Q: What does PBEsol (partly with r²SCAN force constants) + T-matrix and Boltzmann transport give for a Mg interstitial defect in wurtzite AlN (isotropic average, with 1e20 neutral defects per cm³) (remark: the same calculation in r2SCAN missed its lab check)?
A: The lattice thermal conductivity at 300 K (free paths limited by boundaries to 20 nm) is 21.2 W/(m K), the lattice thermal conductivity at 300 K (free paths limited by boundaries to 100 nm) is 37.0 W/(m K) and the lattice thermal conductivity at 300 K (free paths limited by boundaries to 1000 nm) is 59.3 W/(m K).

Q: What does HSE06 on r²SCAN+rVV10 geometries give for zinc blende Al0.75Sc0.25N with Ti on 8.33% of the cation sites and C on 8.33% of the anion sites (stress-free, one quasi-random Al32Sc12Ti4C4N44 cell) (remark: not checked against measurements)?
A: The energy relative to the wurtzite phase is 123.2 meV per formula unit.

Q: What does LAK on r²SCAN geometries give for a Ga atom (neighbours O at 1.83, 1.85, 1.86 and 1.88 Å; nearest metal Zn at 3.01 Å; 6.36 Å from the defect) at an O vacancy holding one H (charge 0; as H on metal; the missing O was bonded to 2 Ga and 2 Zn; nearest metals Zn at 1.8 Å, Ga at 2.1 Å, Zn at 2.6 Å, Ga at 2.8 Å and Zn at 3.1 Å) in gallium zinc oxide (amorphous, 1 Ga per 1 Zn) (remark: not checked against measurements; a learned potential made the glass; it may ionize in a larger cell; the isotropic part lacks core polarization; this form is never the stable one in HSE06)?
A: The isotropic ⁶⁹Ga hyperfine coupling is 65.8 MHz, the principal ⁶⁹Ga hyperfine value (smallest in size) is 65.3 MHz, the principal ⁶⁹Ga hyperfine value (middle in size) is 65.8 MHz and the principal ⁶⁹Ga hyperfine value (largest in size) is 66.2 MHz.

Q: What does RPBE at r²SCAN's lattice give for the complex formed by a B-on-Ga substitution and a vacancy on the Ga sublattice in wurtzite GaN (space group P6<sub>3</sub>mc, hexagonal) (charge -1, C1 symmetry, local vibrational mode: the highest of 6 found about its light atoms)?
A: The harmonic wavenumber is 820 cm-1.

Task: estimate the optB86b-vdW result for a parallel two-layer stack with SnSe<sub>2</sub> (AbC) below and CdCl<sub>2</sub> (BcA) above (registry given bottom first, anions in caps, strained to a shared lattice constant a) (remark: not checked against measurements).
Answer: electrostatic potential step (vacuum above minus below) 56.8 mV, interlayer shear mode of rigid layers 14.3 cm-1 and interlayer breathing mode of rigid layers 28.8 cm-1

Task: estimate the DFT-r2SCAN result for a Si vacancy decorated with 3 H atoms near the interface of Si<sub>3</sub>N<sub>4</sub> on Si(001) (distance from interface 1 into the Si: 1.2 Å) (remark: one site in one model; this method missed its lab check).
Answer: N-H bond length (charge state 0) 1.014 Å, harmonic N-H stretch wavenumber (charge state 0) 3503 cm-1, anharmonic N-H stretch wavenumber (charge state 0) 3342 cm-1, harmonic N-D stretch wavenumber (charge state 0) 2559 cm-1 and anharmonic N-D stretch wavenumber (charge state 0) 2474 cm-1

Q: What does RPBE//rev-vdW-DF2 give for MoOCl<sub>4</sub>* ⟶ MoOCl<sub>3</sub>* + Cl* on a 7.4 nm⁻² Cl-precovered, Si-terminated Mo<sub>3</sub>Si(110) surface (lateral cell area: 1.35 nm²) (remark: the layer rearranges into a higher form than its reference, and a lower one may exist; only an estimate, as no saddle converged; it binds differently on the clean surface)?
A: The energy of the transition state less that on the clean surface, both relative to the gas is 4.86 eV.

Task: estimate the binary-encounter-Bethe (BEB) theory on G0W0 levels//ωB97X-D3(BJ) result for gaseous SiMe2(OSiMe3)2 (name: octamethyltrisiloxane) (remark: not checked against measurements).
Answer: total electron-impact ionization cross section at 12 eV 0.795 Å², total electron-impact ionization cross section at 15 eV 4.24 Å², total electron-impact ionization cross section at 20 eV 13.4 Å², total electron-impact ionization cross section at 30 eV 26.3 Å², total electron-impact ionization cross section at 50 eV 36.4 Å² and total electron-impact ionization cross section at 70 eV 38.4 Å²

Q: What does LAK ΔSCF on r²SCAN geometries give for an In atom (with a share of the trapped electrons; neighbours O at 2.20, 2.22, 2.23 and 2.25 Å; nearest metal In at 2.91 Å; 1.82 Å from the defect) at an O vacancy with one H 2.5 Å away (charge -1; as H on metal; the missing O was bonded to 2 In, 1 Ga and 1 Zn; the metals nearest to the vacant site are In at 1.8 Å, In at 1.9 Å, In at 2.7 Å, In at 3.3 Å and Ga at 3.6 Å) in In-Ga-Zn oxide (amorphous, 5:1:3 metal atomic ratio) (remark: not checked against measurements; a learned potential made the glass; it may ionize in a larger cell; metals trap two of the electrons, and in HSE06 such forms are almost never as stable as charge +1; without the cell's charged background, about 0.2 eV higher per unit of positive charge)?
A: The core-level In 3d binding-energy shift (relative to its element's mean in the defect-free film) is -0.30 eV.

Task: estimate the r²SCAN+rVV10 result for a gain peak (mostly the O-H stretch of weakly hydrogen-bonded OH bonded to two Ir) in the infrared difference spectrum (after less before, reacting groups only, field normal to the surface, 20 cm-1 line width) of the step H2O → OH* + H* (H2O dissociates at a bond to H) on clean Ir(111) (A<sub>cell</sub> = 1.0 nm²) (remark: not checked against measurements; the product may have lower forms).
Answer: infrared intensity gained (per cell, as that of one line of the same height) 6.5 km/mol

Task: estimate the B3LYP-D4/C-PCM result for the oxidation of the Si–Si bond in the silicon cluster model Si(OH)<sub>3</sub>-Si(SiH<sub>3</sub>)<sub>3</sub> by HO<sub>2</sub>⁻ in aqueous solution (3 extra explicit H2O, [etchant] = 1 M, multistep oxidation pathway) (remark: this method missed its lab check).
Answer: Gibbs energy rise at 25 °C (between the two points that set ωB97M-V's barrier) 55.0 kJ/mol

Q: What does HSE06 on r²SCAN+rVV10 geometries give for polar orthorhombic (Pca21) HfO2 with Er on 6.25% of the cation sites and compensating vacancies on 1.56% of the O sites ((111) film at +2% biaxial strain, one quasi-random Hf30Er2O63 cell, uniform polarization reversal through the tetragonal structure) (remark: the tetragonal structure is distorted; 4f levels left out)?
A: The computed band gap (at the transition state) is 5.40 eV.

Task: estimate the PBEsol on HSE06 geometries result for a Tc-on-Si substitution in 4H-SiC (space group P6<sub>3</sub>mc, hexagonal) (4H, quasi-cubic Si site, q = 0, S = 1/2, approx. C1 symmetry).
Answer: net spin on all the C atoms 0.14 electrons, net spin on all the Si atoms 0.13 electrons and net spin on all the Tc atoms 0.73 electrons

Q: What does r²SCAN+rVV10//rev-vdW-DF2 give for the reaction MoH(Cp)* → Mo(Cp)* + H* on Si-terminated Mo5Si3(110) (remark: the same calculation in rev-vdW-DF2 missed its lab check)?
A: The activation barrier from the adsorbed reactant is 0.06 eV.

Task: estimate the DFT-r2SCAN result for an O atom (bonded to 1 In, 2 Ga and 1 Zn; 3.15 Å from the defect) at interstitial H (charge -1; as H on metal; nearest metals In at 1.8 Å, In at 2.1 Å, In at 2.8 Å, Ga at 3.1 Å and In at 3.2 Å) in In-Ga-Zn oxide (amorphous, 2:1:1 metal atomic ratio) (remark: such values missed their lab check; a learned potential made the glass; usually not the lowest form at this charge).
Answer: quadrupole coupling C_Q of ¹⁷O 2.86 MHz and field-gradient asymmetry η 0.61

Q: What does transition-state theory on RPBE//r²SCAN+rVV10 give for the reaction GeH3SiH3(g) + H* → GeH3* + SiH4(g) (exchange with a surface group; the two bonds swap partners) at a surface Sn atom next to Ge on H-passivated Ge(001)-(2×1) (lateral cell area of 2.56 nm²) (remark: not checked against measurements)?
A: The log10 of the rate of crossing the barrier in s⁻¹ (from the gas at 1 Torr, per free site, 300 °C) is -13.4, the log10 of the rate of crossing the barrier in s⁻¹ (from the gas at 1 Torr, per free site, 400 °C) is -11.1 and the log10 of the rate of crossing the barrier in s⁻¹ (from the gas at 1 Torr, per free site, 500 °C) is -9.4.